Computed values

Crystal & Space group & System & Theory & Remark & Result & measured \\
\hline
Al2CS & R3m, rhombohedral & germanium dopant on an aluminum site (3-fold site), 7.14% Ge-doped & PBE & doubtful & total spin magnetic moment of the cell 0.109 Bohr magnetons; largest local spin magnetic moment μ_spin 0.015 Bohr magnetons & - \\
MgCdSTe (11-20) surface & P3m1, trigonal & film thickness 6.5 Å & PBEsol & - & surface formation energy 0.32 J m⁻² & - \\
lead tin oxide PbSn2O3 & P2_1/m, monoclinic & two-dimensional structure, thickness of 2 layers & LDA & - & cleaving energy 0.48 J m⁻² & - \\
beta-CsCl (001) surface & - & film thickness 14.2 Å & r²SCAN & - & electron affinity 0.71 eV & - \\
magnesium zinc oxide MgZnO2 & Cm, monoclinic & iron dopant on a zinc site (site 2 of 4), 25% Fe-doped & PBE & doubtful: the moment doesn't fit the electron count, so bands are partly filled on this k-mesh & total spin magnetic moment of the cell 4.121 Bohr magnetons; largest local spin magnetic moment μ_spin 3.541 Bohr magnetons & - \\
gallium aluminum antimonide GaAlSb2 & R3m, rhombohedral & neutral antimony-site vacancy (next to 1 Al and 3 Ga), supercell of 28 atoms & PBE & - & average displacement of first-nearest-neighbor atoms away from the defect site -0.135 Å; maximum change in position of a host atom 0.653 Å & - \\
tantalum tungsten molybdenum nitride TaWMoN3 & P3m1, trigonal & niobium dopant on a tantalum site, substituted fraction x = 1/4 & PBEsol & - & DOS within ~0.4 eV of E_F 0.462 states/eV per atom & - \\
zirconium titanium vanadium nitride ZrTiVN3 & P3m1, trigonal & neutral nitrogen-site vacancy (next to 3 Ti and 3 V), supercell of 24 atoms & TPSS & - & DOS within ~0.4 eV of E_F 0.465 states/eV per atom; spin polarization near E_F 1.47 %; total spin magnetic moment of the cell 0.294 Bohr magnetons; largest local spin magnetic moment μ_spin 1.231 Bohr magnetons & - \\
In2Ga3BAl2P8 & Pm, monoclinic & - & PET-MAD-S 1.6 (machine-learned potential) & - & G_H 48.32 GPa; Young's modulus (Voigt–Reuss–Hill average) 121.0 GPa; highest Γ-point phonon frequency of the simulation cell 597.6 cm-1; formation energy referenced to the Amm2 phases of InGa2AlP4 and InB2AlP4 20.56 meV per atom; ν (Hill average) 0.252; theoretical Vickers hardness (H_v, empirical model) 7.296 GPa & - \\
Ru-Cu-Al compound RuCuAl4 & I422, tetragonal & cadmium dopant on an aluminum site, 25% Cd-doped & PBEsol & doubtful: the cells may differ in a second way, such as a distortion that only some of them made, so their differences needn't come from the stated change & cell length a 6.168 Å; unit-cell edge length c 5.465 Å; average nearest-neighbor distance at the 15-coordinate dopant site 3.244 Å; relative change in volume per atom 14.72 % & - \\
cubic ZnS & - & bromine dopant on a sulfur site, substituted fraction x = 1/16 & PBEsol & - & cell length a 5.415 Å; average nearest-neighbor distance at the 4-coordinate dopant site 2.634 Å; relative change in volume per atom 3.241 % & - \\
LuSiGeNbO8 & I-4m2, tetragonal & - & SevenNet-l3i5 (machine-learned potential) & - & volume per atom 11.6 Å3/atom & - \\
platinum palladium silicide Pt3PdSi4 & Pm, monoclinic & neutral palladium-site vacancy, 32-atom cell, μ_i = μ_i(pure element) & WC & doubtful: it includes the strain energy of another functional's geometry & E_f 1.72 eV & - \\
MnFeCoPd3Ni6 & Pm & - & PET-OMat-S (machine-learned potential) & - & volume per atom 12.3 Å3/atom & - \\
wurtzite CdS (11-20) surface & - & film thickness 4.2 Å & r²SCAN & - & surface formation energy 0.38 J m⁻² & - \\
Pd6AlBBi & P-6, hexagonal & neutral interstitial boron, 27-atom cell, μ_i = μ_i(pure element) & MACE-MPA-0 (machine-learned potential) & - & E_f 0.33 eV & - \\
mercury zinc sulfide HgZnS2 & Cm, monoclinic & - & PBE & doubtful & E_form -0.45 eV/atom & - \\
rutile (TiO2) & - & (001) surface, film thickness 4.4 Å & PBE & - & electron affinity 4.06 eV & TiO2 (rutile, P42/mnm): electron affinity = 3.9 eV (approximate) \\
Zr2Se3Te & Cm, monoclinic & two-dimensional structure, thickness of 2 layers & LDA & doubtful & DOS within ~0.2 eV of E_F 0.157 states/eV per atom & - \\
tetrataenite (NiFe) & - & (110) surface, film thickness 3.5 Å & r²SCAN & doubtful: it includes the strain energy of another functional's geometry & surface formation energy 2.54 J m⁻² & - \\
Pb6S3SeTe2 (110) surface & P2/m, monoclinic & film thickness 11.5 Å & PBE0@PBE & - & electron affinity 3.72 eV & - \\
Ta-Nb-Al compound TaNbAl6 & C2/m, monoclinic & - & PBE & - & lowest ω_opt(Γ) (< 0 if imaginary) 141.8 cm-1 & - \\
tetragonal Mn2As & P4/nmm, tetragonal & bismuth dopant on an arsenic site, substituted fraction x = 1/8 & PBE & - & DOS within ~0.4 eV of E_F 0.715 states/eV per atom; spin polarization near E_F -20.81 %; total spin magnetic moment of the cell 40.44 Bohr magnetons; largest local spin magnetic moment μ_spin 3.151 Bohr magnetons & - \\
Cd2SSe (11-20) surface & P3m1, trigonal & film thickness 4.3 Å & HSE06+D3(BJ) & - & computed band-gap energy 3.17 eV & - \\
Hf & Fm-3m, cubic & - & PBE & - & DOS within ~0.4 eV of E_F 1.396 states/eV per atom & - \\
Ge3SSeTe (11-20) surface & P3m1, trigonal & film thickness 6.0 Å & PBE & doubtful: it includes the strain energy of another functional's geometry & surface formation energy 0.28 J m⁻² & - \\
MgCd5Se3Te3 & P3m1, trigonal & sulfur dopant on a tellurium site (next to 3 Cd and 1 Mg), substituted fraction x = 1/9 & HSE06@PBE & - & computed widest gap in the density of states around E_F 1.006 eV; computed energy of the lowest unoccupied state relative to the highest occupied state 1.006 eV & - \\
InGaS2 & - & sheet & HSE06 & - & computed band-gap energy 2.78 eV & - \\
manganese titanium iodide MnTiI6 & R3, rhombohedral & two-dimensional structure, 1L & LDA & - & largest local spin magnetic moment μ_spin 4.061 Bohr magnetons & - \\
niobium tungsten molybdenum sulfide NbW2MoS8 & Pmm2, orthorhombic & neutral molybdenum-on-tungsten antisite defect (site 2 of 2), 24-atom cell, μ_i = μ_i(pure element) & PBE & doubtful: it includes the strain energy of another functional's geometry & E_f -0.15 eV & - \\
palladium nickel silicide PdNiSi2 & Pmn2_1, orthorhombic & - & MACE-MPA-0 (machine-learned potential) & - & volume per atom 13.5 Å3/atom & - \\
Al6As5P (10-10) surface & P31m, trigonal & film thickness 18.1 Å & LDA & doubtful: it includes the strain energy of another functional's geometry & surface formation energy 0.84 J m⁻² & - \\